Calculated properties

ZnGaAsS (#160)
functional: Boltzmann equation in r2SCAN+rVV10
off-diagonal share of the lattice thermal conductivity at 300 K from r2SCAN Boltzmann transport: 0.50 %
lattice thermal conductivity anisotropy ratio κ_max/κ_min at 300 K (BTE, r2SCAN): 1.05
lattice thermal conductivity along the least conductive direction at 300 K (BTE, r2SCAN): 21.70 W/(m·K)
average phonon broadening relative to mode frequency at 300 K from the BTE with the r2SCAN functional: 1.40 %
directionally averaged lattice thermal conductivity κL at 300 K from the r2SCAN phonon BTE: 22.43 W/(m·K)